We ran HSE06 ΔSCF on r2SCAN+rVV10 geometries on a C atom (bonded to 3 H and C) of intact adsorbed BuNH2 on dehydrated amorphous SiO2 with strained, exposed Si sites and 1.4 free OH/nm² (adsorption density 0.69 nm⁻²) (remark: its lab check passed, but had no case like this; one small patch, and a learned potential made the glass; the surface is metastable, as it has a lower form) and found that its C 1s binding energy (referenced to the vacuum level of the adsorbate-free surface, calibrated to one measured line) is 290.41 eV.